DFT results

When an O atom (bonded to 4 Zn; 2.74 Å from the defect) at an O vacancy holding two H (charge +2; as one H on metal and a hydroxyl; the missing O was bonded to 2 In and 1 Ga; nearest metals Ga at 1.8 Å, In at 2.4 Å, Zn at 2.9 Å, In at 3.0 Å and In at 3.7 Å) in InGaZnO4 quenched into the amorphous state at 270 K ps⁻¹ is calculated with DFT-r2SCAN (remark: such values missed their lab check; a learned potential made the glass), the quadrupole coupling C_Q of ¹⁷O is -1.94 MHz and the field-gradient asymmetry η is 0.76.